Computed values

Calculations on interstitial Ir in monoclinic HfO2 (P21/c) (charge +1, atom: Ir with 4 O at 2.05 to 2.06 Å and 2 Hf at 2.54 Å, part of the defect) with PBEsol ΔSCF on r²SCAN geometries (remark: such values missed their lab check, which had only other elements; the frozen core may make Ir's shifts too large) yield a ΔEB(Ir 4f) relative to Ir_Hf (q = -1) of -0.60 eV.

With HSE06 on r²SCAN geometries, we obtain for an In atom (bonded to 5 O; 3.21 Å from the defect) at interstitial H (charge -1; as H on metal; nearest metals Zn at 1.7 Å, In at 2.0 Å, Ga at 2.5 Å, Zn at 3.0 Å and In at 3.1 Å) in amorphous In-Ga-Zn oxide (In:Ga:Zn = 4:2:3) (remark: such values missed their lab check, which had only other elements; a learned potential made the glass; usually not the lowest form at this charge; includes a lasting rearrangement of the glass) an indium-115 quadrupolar coupling C_Q of 284 MHz.